Calculated properties

HSE06+D3(BJ)//r²SCAN+rVV10 gives Al_2 on α-cristobalite SiO2(101) with 4.9 F/nm² (lowest-lying isomer found, unreacted with the support) (remark: the same calculation in r2SCAN+rVV10 missed its lab check; rests on an intact structure that is metastable against reacting with the surface) a binding energy per atom against isolated adatoms (positive if bound) of 0.68 eV, an energy to detach one atom as an isolated adatom of 1.36 eV and a binding energy per atom against free atoms (positive if bound) of 1.04 eV.
GGA-PBEsol gives a 2-atom Mg cluster on bare TiN(111), ending in Ti (lowest form found, unreacted with the surface) (remark: the same calculation in r2SCAN+rVV10 missed its lab check; the program warned about an electronic state; the slab's magnetism may be an artefact) a binding energy per atom against isolated adatoms (positive if bound) of 0.01 eV and an energy to detach one atom as an isolated adatom of 0.02 eV.
GGA-PBEsol gives a cluster of 2 Au atoms on the clean Ta termination of θ-TaN(0001) (lowest-lying isomer found, unreacted with the support) (remark: the same calculation in r2SCAN+rVV10 missed its lab check) a binding energy per atom against isolated adatoms (positive if bound) of -0.01 eV, an energy to detach one atom as an isolated adatom of -0.03 eV, an energy per atom relative to the bulk metal of -0.86 eV and a binding energy per atom against free atoms (positive if bound) of 4.59 eV.
RPBE gives Ag_4/(2×2)-O/Ru(0001) (θ_O = 0.25 ML, O at hcp sites) (lowest-lying isomer found, unreacted with the support) (remark: the same calculation in r2SCAN+rVV10 missed its lab check) a binding energy per atom against isolated adatoms (positive if bound) of 0.06 eV, an energy to detach one atom as an isolated adatom of 0.04 eV, an energy per atom relative to the bulk metal of 0.27 eV, a binding energy per atom against free atoms (positive if bound) of 1.74 eV and an energy to split into adsorbed clusters of 2 and 2 atoms of 0.24 eV.
rev-vdW-DF2 gives Mo2/H-Si(110), with one H on every top Si atom (most stable structure found, including reactions with the surface) (remark: the same calculation in r2SCAN+rVV10 missed its lab check; it reacts with the surface, and a lower structure may well be missing) a binding energy per atom against isolated adatoms (positive if bound) of 0.41 eV, an energy per atom relative to the bulk metal of 2.66 eV and a binding energy per atom against free atoms (positive if bound) of 4.10 eV.
HSE06+D3(BJ)//r²SCAN+rVV10 gives molybdenum cluster (n = 2) on a bare alpha-phase Al2O3(0001) substrate (lowest-lying isomer found, unreacted with the support) (remark: the same calculation in r2SCAN+rVV10 missed its lab check; the flat form isn't level) a binding energy per atom against isolated adatoms (positive if bound) of 1.26 eV, an energy to detach one atom as an isolated adatom of 2.53 eV and a binding energy per atom against free atoms (positive if bound) of 2.60 eV.